Calculated properties

compound & system & method & remark & shift of the vacuum level by the adsorbate (relative to the adsorbate-free surface) [eV] \\
\hline
amorphous SiO$_{2}$ with 4.1 Si-CH$_{3}$ groups/nm² & intact adsorbed PhSH, adsorbed at an areal density of 0.69/nm² & r2SCAN on r2SCAN+rVV10 geometries & one small patch, and a learned potential made the glass & 0.14 \\
monoclinic HfO$_{2}$($\bar{1}$11) hydroxylated to 2.3 bridged and 2.3 terminal OH groups/nm² & intact adsorbed RuCp2, adsorbed at an areal density of 0.76/nm² & r2SCAN on r2SCAN+rVV10 geometries & - & -0.40 \\
bare (0001) surface of α-Al$_{2}$O$_{3}$ & intact adsorbed ZnEt2, adsorbed at an areal density of 0.73/nm² & r2SCAN on r2SCAN+rVV10 geometries & at best metastable, as a reacted form is lower & -0.48 \\
Si(100)-(2×1), with one NH2 and one H on each dimer, and every NH2 on the same side of the row & intact adsorbed AlCl3, coverage 0.85 per nm² & r2SCAN on r2SCAN+rVV10 geometries & - & 1.16 \\